DFT results

Q: What does PBEsol ΔSCF on r2SCAN+rVV10 geometries give for a surface Ru atom (bonded to H and 9 Ru, and to B of the adsorbate; 1.2 Å below the adsorbate-free surface's top heavy atom) beside intact adsorbed B2H6 on O(2×2)/Ru(0001) surface with hcp-site O at 1/4 ML coverage (θ = 0.99 nm⁻²) (remark: its lab check passed, but had no case like this; at best metastable, as a reacted form is lower)?
A: The Ru 3d5/2 core-level binding energy (CLBE, Fermi-level reference, aligned to one measured peak) is 279.67 eV and the Ru 3d5/2 core-level shift with respect to the substrate line is -0.32 eV.

Task: estimate the RPBE ΔSCF on r2SCAN+rVV10 geometries result for a surface Ru atom (bonded to 6 Al and 4 Ru, and to C of the adsorbate; 0.1 Å above the adsorbate-free surface's top heavy atom; one of 2 alike) beside intact adsorbed CH3 on bare RuAl(110) (coverage 1.00 per nm²) (remark: its lab check passed, but had no case like this; its calibration, in a metal, may not carry over).
Answer: Ru 3d5/2 core-level binding energy (CLBE, Fermi-level reference, aligned to one measured peak) 278.79 eV